{"formula": "NiFeHfSi2", "sg": "I-4m2, no. 119", "case": "[001] axis strained uniaxially by -0.8%", "xc": "r2SCAN", "frequency of the lowest Γ-point optical mode (negative values denote imaginary frequencies) [cm⁻¹]": 137.3}
{"formula": "RhNiBaP2", "sg": "I-4m2, no. 119", "xc": "MACE-MPA-0 (machine-learned potential)", "frequency of the lowest Γ-point optical mode (negative values denote imaginary frequencies) [cm⁻¹]": 68.86}
{"formula": "Ge2Sn5C", "sg": "Pmm2, no. 25", "xc": "r2SCAN", "frequency of the lowest Γ-point optical mode (negative values denote imaginary frequencies) [cm⁻¹]": -44.23}
{"formula": "Al4NP2As", "sg": "P-4m2", "xc": "GFN1-xTB (tight binding)", "frequency of the lowest Γ-point optical mode (negative values denote imaginary frequencies) [cm⁻¹]": 62.43}
{"formula": "Zn2GaZr", "sg": "I4/mmm, no. 139", "case": "lattice parameters set to ZrGaAl2 values", "xc": "PET-OMAD-S (machine-learned potential)", "frequency of the lowest Γ-point optical mode (negative values denote imaginary frequencies) [cm⁻¹]": -33.07}
{"formula": "SnCu2Ca2", "sg": "Cmmm, no. 65", "case": "lattice parameters set to Y2Cu2Sn values", "xc": "PET-OMat-S (machine-learned potential)", "frequency of the lowest Γ-point optical mode (negative values denote imaginary frequencies) [cm⁻¹]": 87.83}
{"formula": "LiIn4I5", "sg": "R-3m, no. 166", "case": "lattice parameters set to Ag4LiI5 values", "xc": "PET-OMat-S (machine-learned potential)", "frequency of the lowest Γ-point optical mode (negative values denote imaginary frequencies) [cm⁻¹]": 42.60}
{"formula": "In4P3Sb", "sg": "P3m1, no. 156", "xc": "r2SCAN", "frequency of the lowest Γ-point optical mode (negative values denote imaginary frequencies) [cm⁻¹]": 32.68}
{"formula": "Cu2ZrP2", "sg": "P-3m1", "case": "on the lattice of Cu2ZrAs2", "xc": "PET-OMAD-S (machine-learned potential)", "frequency of the lowest Γ-point optical mode (negative values denote imaginary frequencies) [cm⁻¹]": 80.66}
{"formula": "AlB3NAs3", "sg": "Pm, no. 6", "xc": "PBEsol", "frequency of the lowest Γ-point optical mode (negative values denote imaginary frequencies) [cm⁻¹]": -181.6}
{"formula": "AlSc3N4", "sg": "I4/mmm, no. 139", "case": "at 2.5 GPa", "xc": "r2SCAN", "frequency of the lowest Γ-point optical mode (negative values denote imaginary frequencies) [cm⁻¹]": -56.36}
{"formula": "H2AlCl5", "sg": "P1, no. 1", "xc": "PET-OMAD-S+D3(BJ) (machine-learned potential)", "frequency of the lowest Γ-point optical mode (negative values denote imaginary frequencies) [cm⁻¹]": 49.10}
{"formula": "ScNaGeO4", "sg": "I-4, no. 82", "xc": "PBEsol", "frequency of the lowest Γ-point optical mode (negative values denote imaginary frequencies) [cm⁻¹]": 144.2, "mean electronic dielectric constant ε∞": 2.899, "directionally averaged long-wavelength refractive index": 1.703, "Δn (ne − no)": 0.085}
{"formula": "Ti3Mn2Pd", "sg": "P4/mmm", "case": "on the lattice of Hf3Mn2Pd", "xc": "r2SCAN", "frequency of the lowest Γ-point optical mode (negative values denote imaginary frequencies) [cm⁻¹]": 74.77}
{"formula": "KSrMg4", "sg": "F-43m", "xc": "MACE-MPA-0 (machine-learned potential)", "frequency of the lowest Γ-point optical mode (negative values denote imaginary frequencies) [cm⁻¹]": 89.82}
{"formula": "TaC", "sg": "Cmcm", "xc": "PBEsol", "frequency of the lowest Γ-point optical mode (negative values denote imaginary frequencies) [cm⁻¹]": 143.5}
{"formula": "HgMg3S3Te", "sg": "Pmm2, no. 25", "xc": "PET-MAD-S 1.6 (machine-learned potential)", "frequency of the lowest Γ-point optical mode (negative values denote imaginary frequencies) [cm⁻¹]": 33.39}
{"formula": "3R-silver indium oxide", "case": "[11-20] axis strained uniaxially by -3%", "xc": "r2SCAN", "frequency of the lowest Γ-point optical mode (negative values denote imaginary frequencies) [cm⁻¹]": 78.79}
{"formula": "AlInPAs", "sg": "Pmm2, no. 25", "case": "[001] axis strained uniaxially by -1.5%", "xc": "PBEsol", "frequency of the lowest Γ-point optical mode (negative values denote imaginary frequencies) [cm⁻¹]": 45.45}
{"formula": "Cr3Ge", "sg": "Pm-3n", "case": "-1% biaxial strain in the (001) plane", "xc": "HSE06", "frequency of the lowest Γ-point optical mode (negative values denote imaginary frequencies) [cm⁻¹]": 159.7}
{"formula": "In4Sb3P", "sg": "Cm, no. 8", "xc": "PBEsol", "frequency of the lowest Γ-point optical mode (negative values denote imaginary frequencies) [cm⁻¹]": 26.80}
{"formula": "Bi2Mg2Sr", "sg": "I4/mmm, no. 139", "case": "biaxially strained by +1% in the (001) plane", "xc": "r2SCAN", "frequency of the lowest Γ-point optical mode (negative values denote imaginary frequencies) [cm⁻¹]": 42.93}
{"formula": "InSc2YN", "sg": "P4/mmm, no. 123", "case": "[110] axis strained uniaxially by -0.75%", "xc": "r2SCAN", "frequency of the lowest Γ-point optical mode (negative values denote imaginary frequencies) [cm⁻¹]": 112.7}
{"formula": "NbLaCa2O6", "sg": "R3, no. 146", "case": "biaxially strained by +1% in the (0001) plane", "xc": "PBEsol", "frequency of the lowest Γ-point optical mode (negative values denote imaginary frequencies) [cm⁻¹]": 132.8, "mean electronic dielectric constant ε∞": 4.545, "directionally averaged long-wavelength refractive index": 2.132, "Δn (ne − no)": -0.059}
{"formula": "GaInLa2", "sg": "P4/mmm, no. 123", "xc": "HSE06", "frequency of the lowest Γ-point optical mode (negative values denote imaginary frequencies) [cm⁻¹]": 75.87}
{"formula": "MgSn5", "sg": "Cmmm", "xc": "HSE06", "remark": "doubtful: it relaxed to a cell whose proportions differ from the given one's by over 8%", "frequency of the lowest Γ-point optical mode (negative values denote imaginary frequencies) [cm⁻¹]": 14.12}
{"formula": "Ag2Al2Se2TeS", "sg": "P1", "case": "at 6 GPa", "xc": "PBEsol", "frequency of the lowest Γ-point optical mode (negative values denote imaginary frequencies) [cm⁻¹]": 14.13, "mean electronic dielectric constant ε∞": 8.116, "directionally averaged long-wavelength refractive index": 2.849}
{"formula": "CaC2-type barium dioxide", "case": "[110] axis strained uniaxially by -1.5%", "xc": "PBEsol", "frequency of the lowest Γ-point optical mode (negative values denote imaginary frequencies) [cm⁻¹]": 153.7}
{"formula": "CuPd", "sg": "P4/mmm, no. 123", "case": "lattice parameters set to AuCu values", "xc": "N12", "frequency of the lowest Γ-point optical mode (negative values denote imaginary frequencies) [cm⁻¹]": 157.1}
{"formula": "V2ZrHfGe2", "sg": "I4mm, no. 107", "xc": "HSE06", "frequency of the lowest Γ-point optical mode (negative values denote imaginary frequencies) [cm⁻¹]": 117.4}
{"formula": "dinickel boride", "sg": "I4/mcm, no. 140", "xc": "HSE06", "frequency of the lowest Γ-point optical mode (negative values denote imaginary frequencies) [cm⁻¹]": 136.6}
{"formula": "NaScS2", "sg": "R-3m, no. 166", "xc": "PBEsol", "frequency of the lowest Γ-point optical mode (negative values denote imaginary frequencies) [cm⁻¹]": -95.89}